When NH$_{2}$ adsorbed on the clean Cu(111) surface (1.14 intact molecules per nm²) is calculated with vdW-DF2, the minimum N-Cu distance between adsorbate N and surface Cu is 2.02 Å.